Simulation summary

rhombohedral titanium ruthenium nickel silicide (Ti2RuNiSi2) (R-3m, No. 166), neutral Ni(i) center, 24-site supercell, all Δμ = 0 relative to the elemental phases
functional: LDA
defect formation energy: -0.6 eV

trigonal indium gallium arsenide (InGa2As3) (P3m1, No. 156), neutral v(Ga) center (site 1 of 4), 36-site supercell, all Δμ = 0 relative to the elemental phases
functional: MACE-MPA-0+D3(BJ) (machine-learned potential)
defect formation energy: 2.8 eV

TiN (I4/mmm), neutral N interstitial, under -4.5% of biaxial strain in the (001) plane, 32-atom cell, N-rich
functional: MACE-MPA-0 (machine-learned potential)
defect formation energy: 5.1 eV

SnSi3O8 (C2), neutral Si vacancy (site 2 of 2), 24-atom cell, from the pure elements
functional: r²SCAN
remark: doubtful: it includes the strain energy of another functional's geometry
defect formation energy: 16.8 eV

NiCuSi (F-43m), neutral Si vacancy, 24-atom cell, from the pure elements
functional: GGA-PBEsol
defect formation energy: 3.2 eV

ZrTi2N3 (P-3m1), neutral Zr-on-Ti antisite, 24-atom cell, from the pure elements
functional: PET-MAD-S 1.6 (machine-learned potential)
defect formation energy: 0.3 eV

ferroelectric orthorhombic HfO2, neutral v(Hf) center, in the oxygen-rich limit, using a cell of 24 atoms
functional: GGA-PBE
defect formation energy: 5.3 eV

cubic ordered Ta0.5Nb0.5Co2 (F-43m, No. 216), neutral v(Ta) center, 24-site supercell, all Δμ = 0 relative to the elemental phases
functional: GGA-PBEsol
remark: doubtful: it includes the strain energy of another functional's geometry
defect formation energy: 3.2 eV

trigonal ordered Ga0.5Al0.5N (P3m1, No. 156), neutral Ga(Al) center, biaxially strained by -2% in the (0001) plane, supercell of 36 atoms, pure-element chemical potentials
functional: PET-OMat-S (machine-learned potential)
defect formation energy: 2.0 eV

orthorhombic potassium tin chloride (KSn2Cl5) (Fmmm, No. 69), neutral Li(i) center, 32-site supercell, all Δμ = 0 relative to the elemental phases
functional: r²SCAN
remark: doubtful: it includes the strain energy of another functional's geometry
defect formation energy: -1.1 eV

B2 AlPd (Pm-3m), neutral Pd-on-Al antisite, 32-atom cell, Al-rich
functional: GGA-PBEsol
defect formation energy: 2.5 eV

Cu (I4/mmm), neutral Cu interstitial, under -0.8% of biaxial strain in the (001) plane, 27-atom cell, from the pure elements
functional: PET-MAD-S 1.6 (machine-learned potential)
defect formation energy: 4.5 eV